Simulation summary

Formula	Symmetry	System	Theory	Remark	Result	expt.
ordered Zn2Se0.5S0.5Po	I-4, #82	-	GAM	-	volume 29 Å3/atom	-
La3Te2S	C2/m, #12	-	PBEsol	-	volume 30 Å3/atom	-
AuBiO2	C2/m, #12	-	r2SCAN	doubtful	harmonic average of the effective mass of holes over crystal directions 1.571 m0	-
BaCrNiAs2	I-4m2, #119	at 12 GPa	HSE06	doubtful	near-Fermi-level density of states (DOS, window half-width ≈ 0.2 eV) 0.166 states/eV per atom; spin polarisation in the vicinity of the Fermi level 99.80 %; largest local magnetic moment (spin contribution) 3.110 μB	-
ordered Mg0.8Zn0.2O	I4/mmm, #139	+1.2% biaxial strain in the (001) plane	PBEsol	-	strain energy 2.362 meV per atom; average in-plane normal stress (+ tensile, − compressive) 3.508 GPa	-
TiZrGe	I4/mmm, #139	-	PBEsol	-	near-Fermi-level density of states (DOS, window half-width ≈ 0.2 eV) 0.630 states/eV per atom; polycrystalline shear modulus in the Voigt-Reuss-Hill approximation 52.47 GPa; E_VRH 137.9 GPa; elastic constant C11 160.1 GPa; elastic constant C12 126.0 GPa; elastic constant C13 67.92 GPa	-
NaIrSe2	R3m, #160	-	r2SCAN	-	crystal density 7.421 g/cm3; mean distance to the closest neighbouring atom 2.648 Å; a 3.805 Å; length of lattice vector c 19.98 Å; Na-site bond length averaged over the 16 nearest neighbours 3.521 Å	-
VRhGe	F-43m, #216	-	optB86b-vdW	-	softest optical mode frequency at q = 0 (negative if unstable) 214.9 cm^-1	-
YVO4	I41/amd	-	HSE06+BSE	-	Eb (lowest direct exciton) 1.081 eV; E_opt (first bright exciton) 3.916 eV; n_BSE(589 nm) 2.119	refractive index = 2.1 (tetragonal, single crystal, average index)
Mg3CdZr4Zn4	I4mm	-	SevenNet-l3i5 (machine-learned potential)	doubtful: it relaxed to a cell whose proportions differ from the given one's by over 8%	elastic-constant Debye temperature TD 211.6 K	-
TlGa2AlAs4	I-42m, #121	-	GFN1-xTB (tight binding)	without LO-TO splitting	highest phonon wavenumber at q = 0 (without LO–TO splitting) 349 cm^-1	-
CaZn2SiAs	I4mm, #107	-	r2SCAN+rVV10	-	formation energy from the elements -0.4 eV per atom	-